Computed values

Q: What does r2SCAN give for a (11-20)-oriented La2RuSi surface (#160) (8.4 Å film)?
A: The specific surface energy is 0.96 J/m².

Q: What does PBEsol give for a (11-20)-oriented InMnGaF6 surface (#149) (5.4 Å film)?
A: The specific surface energy is 0.23 J/m².

Q: What does PBEsol give for a (100)-oriented CdHg2SeTe2 surface (#36) (6.7 Å film)?
A: The specific surface energy is 0.17 J/m².

Q: What does vdW-DF-C09 give for the (100) surface of LaCuO3 (Pbcm) (8.0 Å film) (remark: doubtful: it includes the strain energy of another functional's geometry)?
A: The specific surface energy is 1.10 J/m².

Task: estimate the r2SCAN+SOC result for a (100)-oriented BaZn2Si2 surface (#139) (6.7 Å film).
Answer: specific surface energy 0.89 J/m²

Q: What does rMS-RPBEl give for a (010)-oriented RhPd5 surface (#65) (5.8 Å film) (remark: doubtful: it includes the strain energy of another functional's geometry)?
A: The specific surface energy is 1.61 J/m².

Task: estimate the HSE06 result for a (11-20)-oriented WMoCrC3 surface (#156) (4.3 Å film) (remark: doubtful: it includes the strain energy of another functional's geometry).
Answer: specific surface energy 3.76 J/m²

Q: What does r2SCAN+SOC give for the (100) surface of RuRh4Pt4 (I4/mmm) (16.3 Å film) (remark: doubtful: it includes the strain energy of another functional's geometry)?
A: The specific surface energy is 2.38 J/m².

Task: estimate the HSE06 result for the (001) surface of TaTi4C5 (I4/m) (4.3 Å film) (remark: doubtful: it includes the strain energy of another functional's geometry).
Answer: specific surface energy 2.03 J/m²

Task: estimate the r2SCAN+D3(BJ) result for a (010)-oriented GaAl3P2Sb2 surface (#8) (6.2 Å film) (remark: doubtful: it includes the strain energy of another functional's geometry).
Answer: specific surface energy 0.88 J/m²

Task: estimate the HSE06 result for a (11-20)-oriented InBiSe2 surface (#160) (6.3 Å film).
Answer: specific surface energy 0.31 J/m²

Q: What does PBEsol give for a (101)-oriented Ti5Co4Al surface (#123) (8.5 Å film)?
A: The specific surface energy is 2.49 J/m².

Q: What does r2SCAN+D3(BJ)-ATM give for the (11-20) surface of Mg2Cd2Se3Te (R3m) (8.7 Å film) (remark: doubtful: it includes the strain energy of another functional's geometry)?
A: The specific surface energy is 0.46 J/m².

Q: What does vdW-DF2 give for a (010)-oriented lutetium disilicate surface (#14) (5.3 Å film) (remark: doubtful: it includes the strain energy of another functional's geometry)?
A: The specific surface energy is 1.16 J/m².

Q: What does r2SCAN give for a (001)-oriented NbRhNi2 surface (#59) (4.6 Å film)?
A: The specific surface energy is 2.68 J/m².

Task: estimate the HSE12 result for a (010)-oriented Hg2Zn2STe3 surface (#8) (10.8 Å film) (remark: doubtful: it includes the strain energy of another functional's geometry).
Answer: specific surface energy 0.15 J/m²

Q: What does r2SCAN+D3(BJ)-ATM+SOC give for a (010)-oriented Pd5Ag surface (#65) (17.6 Å film) (remark: doubtful: it includes the strain energy of another functional's geometry)?
A: The specific surface energy is 1.99 J/m².

Task: estimate the r2SCAN result for a (110)-oriented Ti3TaRu4 surface (#123) (8.7 Å film).
Answer: specific surface energy 2.63 J/m²

Q: What does MS-PBEl give for the (010) surface of CdZnSeTe (Cc) (17.2 Å film) (remark: doubtful: it includes the strain energy of another functional's geometry)?
A: The specific surface energy is 0.22 J/m².

Task: estimate the LDA result for a (001)-oriented Rb3Cd2Cl7 surface (#139) (13.1 Å film).
Answer: specific surface energy 0.15 J/m²

Task: estimate the PBEsol result for a (11-20)-oriented BaCaAg2Zn2 surface (#164) (9.3 Å film).
Answer: specific surface energy 0.77 J/m²

Q: What does r2SCAN+D3(BJ) give for a (010)-oriented InGa3AlSb5 surface (#8) (8.8 Å film) (remark: doubtful: it includes the strain energy of another functional's geometry)?
A: The specific surface energy is 0.66 J/m².

Task: estimate the PET-OMAD-S (machine-learned potential) result for a (110)-oriented NbMo8 surface (#139) (6.7 Å film).
Answer: specific surface energy 3.09 J/m²

Q: What does PBEsol give for a (11-20)-oriented B5PAs3Sb surface (#160) (3.4 Å film)?
A: The specific surface energy is 1.13 J/m².

Task: estimate the PET-OMat-S (machine-learned potential) result for the (11-20) surface of KN3 (R-3m) (6.2 Å film).
Answer: specific surface energy 0.17 J/m²

Task: estimate the PET-OMat-S (machine-learned potential) result for a (10-11)-oriented RuRh4 surface (#166) (6.9 Å film).
Answer: specific surface energy 2.47 J/m²

Q: What does HSEsol give for the (10-10) surface of Ti3W3Al2 (R32) (10.2 Å film) (remark: doubtful: it includes the strain energy of another functional's geometry)?
A: The specific surface energy is 2.58 J/m².

Task: estimate the HSE06 result for a (110)-oriented MoRu2Al surface (#123) (6.3 Å film) (remark: doubtful: it includes the strain energy of another functional's geometry).
Answer: specific surface energy 2.78 J/m²

Task: estimate the PBEsol result for a (11-20)-oriented Mg2Cd2S3Te surface (#160) (10.5 Å film).
Answer: specific surface energy 0.39 J/m²

Task: estimate the r2SCAN result for a (110)-oriented Mg4ScZn5 surface (#123) (9.2 Å film) (remark: doubtful: the cells may differ in a second way, such as a distortion that only some of them made, so their differences needn't come from the stated change).
Answer: specific surface energy 0.90 J/m²

Q: What does HSE06 give for a (100)-oriented Y4N3 surface (#139) (7.3 Å film) (remark: doubtful: it includes the strain energy of another functional's geometry)?
A: The specific surface energy is 1.03 J/m².

Task: estimate the HSE06 result for the (010) surface of Ta4W3 (Cm) (6.4 Å film) (remark: doubtful: it includes the strain energy of another functional's geometry).
Answer: specific surface energy 3.65 J/m²